* Ta2IrAl3 (P63/mmc), at a pressure of 8 GPa: hybrid DFT (HSE06) calculated energy band gap 0.00 eV
* Ti2PtSe6 (C2/m), at a pressure of 1.5 GPa: HISS (remark: doubtful) calculated energy band gap 0.35 eV
* Sc2InGaO6 (R3), ordering with R3 symmetry, 33% of pairs unlike: MACE-MPA-0 (machine-learned potential) enthalpy of formation -2.68 eV/atom
* SnV2S5Te (P3m1), +0.5% biaxial strain in the (0001) plane: vdW-DF2 net magnetization 0.22 Bohr magnetons per atom